Formula; System; Theory; Remark; d_min(N_ads-Ga_surf) [Å]; Shortest N-H···F hydrogen bond length, from adsorbate H to acceptor F [Å]; Largest change in d(C–N) from the free to the adsorbed molecule [Å]; Largest change in d(C–H) from the free to the adsorbed molecule [Å]; Largest change in d(N–H) from the free to the adsorbed molecule [Å]
HNMe2 adsorbed on fluorinated β-Ga2O3(010), with 2.9 terminal F and 8.7 bridging F per nm²; associative (non-dissociative) adsorption at 0.73 nm⁻²; r2SCAN+rVV10; the surface is metastable, as it has a lower form; 2.03; 1.90; 0.038; -0.012; 0.012